Calculations on Cd8Mg2SeSTe8 (space group P1) with PET-OMat-S+D3(BJ) (machine-learned potential) yield a B0 of 41 GPa.
Calculations on Ba2Lu2O5 (space group C2/m) with SevenNet-l3i5+D3(BJ) (machine-learned potential) yield a ΔHf of -3.22 eV atom⁻¹.